First-principles data

compound  space group  case  method  ¹³C isotropic hyperfine parameter a_iso [MHz]  dipolar ¹³C hyperfine coupling constant T (A∥ = a_iso + 2T) [MHz]  spin-up minus spin-down electron count in the atom's Voronoi cell [electrons]
4H-SiC  P63mc  C on Si's site next to a vacancy of Si, 4H polytype, charge -2, spin 1, on the hexagonal site of Si and the quasi-cubic site of Si, about C1 symmetry, nucleus: C with 1 C at 1.57 Å and 2 Si at 1.89 Å, with the most spin  PBEsol on HSE06 geometries  44.4  28.2  0.628